{"compound": "amorphous In-Zn-O with In:Zn = 1:1", "system": "O atom (of those within 4 Å) whose 1s level changes most at an O vacancy (charge 0)", "method": "LAK with a full core hole on r2SCAN geometries", "remark": "such values missed their lab check; a learned potential made the glass; some sites may ionize in a larger cell; some sites aren't minima in HSE06; some sites include a lasting rearrangement of the glass", "chemical shift of the O K-edge NEXAFS onset from the same atom's defect-free value, mean across the 10 sites with 2 In and 2 Zn in the first coordination shell [eV]": -0.23, "chemical shift of the O K-edge NEXAFS onset from the same atom's defect-free value, mean across the 3 sites with 3 In and 1 Zn in the first coordination shell [eV]": -0.25, "chemical shift of the O K-edge NEXAFS onset from the same atom's defect-free value, mean across the 7 sites with 1 In and 3 Zn in the first coordination shell [eV]": -0.03, "O K-edge absorption centroid shift relative to the same atom without the defect, averaged over 25 sites [eV]": -0.04, "shift in the centre of gravity of the O K-edge absorption with respect to the same atom in the absence of the defect, minimum across 25 sites [eV]": -0.25, "ΔE_centroid (O K-edge XAS, same atom with defect minus without, max over 25 sites) [eV]": 0.35}
{"compound": "amorphous In-Zn-O with In:Zn = 2:1", "system": "O atom (neighbours In at 2.07 Å (which has 5 O), In at 2.10 Å (5 O), In at 2.13 Å (5 O); 2.63 Å from the defect) at an O vacancy (charge 0; the missing O was bonded to 3 In and 1 Zn; nearest metals In at 1.6 Å, In at 2.1 Å, In at 2.4 Å, Zn at 2.7 Å and In at 3.7 Å)", "method": "LAK with a full core hole on r2SCAN geometries", "remark": "such values missed their lab check; a learned potential made the glass; it may ionize in a larger cell", "chemical shift of the O K absorption edge onset vs. the same atom with the defect absent [eV]": 0.00, "ΔE_centroid (O K-edge XAS, relative to the same atom without the defect) [eV]": 0.11}
{"compound": "amorphous Ga-Zn-O with Ga:Zn = 1:2", "system": "O atom (neighbours Zn at 1.85 Å (which has 3 O), Ga at 1.87 Å (4 O), Ga at 1.91 Å (4 O); 1.99 Å from the defect) at an O vacancy (charge +2; the missing O was bonded to 1 Ga and 2 Zn; nearest metals Zn at 1.8 Å, Ga at 1.9 Å, Zn at 2.2 Å, Ga at 3.1 Å and Zn at 3.4 Å)", "method": "r2SCAN with half a core hole", "remark": "such values missed their lab check; a learned potential made the glass; includes a lasting rearrangement of the glass", "chemical shift of the O K absorption edge onset vs. the same atom with the defect absent [eV]": 0.17, "ΔE_centroid (O K-edge XAS, relative to the same atom without the defect) [eV]": 0.05}